Computed values

- (011) surface of orthorhombic HfO2 in space group Pbcn (No. 60), Δμ_H2O = -1.0 eV relative to a free H2O molecule at 0 K, lowest-energy termination found: r2SCAN+rVV10 (remark: not checked against measurements) water coverage 7.9 H2O per nm²
- (10-11) surface of hexagonal (P-3m1) La2O3, Δμ_H2O = -1.5 eV relative to a free H2O molecule at 0 K, lowest-energy termination found: r2SCAN+rVV10 (remark: not checked against measurements) water coverage 5.5 H2O per nm²